DFT results

clean monoclinic HfO2(-111) surface, surface Hf atom (bonded to 6 O, and to F of the adsorbate; 1.4 Å below the adsorbate-free surface's top heavy atom; one of 2 alike) beside intact adsorbed SiF4, surface coverage 0.76 nm⁻² / PBEsol ΔSCF on r²SCAN+rVV10 geometries (remark: its lab check passed, but had no case like this; at best metastable, as a reacted form is lower; less sure for a transition metal in a compound) / core-level Hf 4f7/2 binding-energy shift (relative to the substrate's own line): 0.22 eV